{"compound": "Pd₃Bi", "space_group": "#59", "system": "with the lattice vectors of Pd₃Sn", "method": "HSE", "computed band gap Eg [eV]": 0.0}
{"compound": "In₃Ga₃As₂Sb₄", "space_group": "#156", "method": "GGA-PBEsol", "incompressibility [GPa]": 50}